Simulation summary

Cu9Hg2Ge (space group P4/mmm) was studied in DFT (PBEsol), where its bulk modulus equals 145 GPa. Within HSE06 hybrid DFT, CSe2 (space group P6_3/mmc) (at a pressure of 4 GPa) is found to have a calculated band gap of 0.00 eV. Within r2SCAN+D3(BJ), C2H6Br5SeTa (space group Cmc2_1) (+1.6% isotropic strain within the (100) plane) is found to have a hole mass (harmonic mean over directions) of 3.140 m_e, an energy relative to the unstrained cell of 0.573 meV/atom and a mean in-plane stress, positive in tension of 0.311 GPa. Within DFT (PBEsol), BaCaZnSe3 (space group Cm) is found to have a hole mass (harmonic mean over directions) of 0.471 m_e and an energy relative to the Cmcm order of 80.29 meV/atom. Within r2SCAN meta-GGA, La3Cu2Sn4 (space group C2/m) is found to have a mean distance from the Cu site to its 3 nearest neighbours of 2.527 Å. Au2Ag6Bi (space group Immm) was studied in PET-OMAD-S (machine-learned potential), where its energy of formation equals 0.05 eV per atom. Within DFT-LDA, C2HgN2Se2 (space group C2/m) is found to have a volume of 18.3 Å³ per atom. Mn2CoPt2Ni3 (space group Amm2) was studied in mBEEF (remark: doubtful: it includes the strain energy of another functional's geometry), where its energy of formation equals -0.34 eV per atom. CaSF (space group C2/m) was studied in AM05, where its calculated smallest direct gap equals 2.625 eV. Within MS0, In3Al3P4As2 (space group P3m1) (+1% isotropic strain within the (0001) plane) is found to have a hole mass (harmonic mean over directions) of 0.273 m_e, an energy relative to the unstrained cell of 2.199 meV/atom and a mean in-plane stress, positive in tension of 1.569 GPa. Within r2SCAN meta-GGA, MnRhPd6 (space group P4/mmm) (remark: doubtful) is found to have a volume of 14.8 Å³ per atom. NaAgBaFeV2O8 (space group P3m1) was studied in DFT (PBEsol), where its energy of formation equals -2.09 eV per atom. Hf2WPt (space group P4/mmm) was studied in HSE06 hybrid DFT, where its elastic constant C13 equals 125.1 GPa, its elastic constant C33 equals 299.9 GPa, its elastic constant C44 equals 71.74 GPa, its Poisson's ratio (Hill average) equals 0.331, its longitudinal speed of sound in a polycrystal equals 4.116 km/s and its transverse speed of sound in a polycrystal equals 2.068 km/s. Sr2Li2STeF2 (space group P4mm) was studied in HSE06 hybrid DFT, where its calculated smallest direct gap equals 3.311 eV and its median energy of the optical transitions equals 7.094 eV. Within WC, ordered Al0.625Ga0.375P0.5As0.5 (space group Cm) is found to have a calculated band gap of 0.39 eV. Within TM, body-centered cubic V (-1% isotropic strain within the (111) plane) is found to have a density of states within about 0.2 eV of the Fermi level of 1.785 states/eV per atom, a mean Fermi velocity of 3.886 10⁵ m/s, an energy relative to the unstrained cell of 0.098 meV/atom and a mean in-plane stress, positive in tension of -0.508 GPa.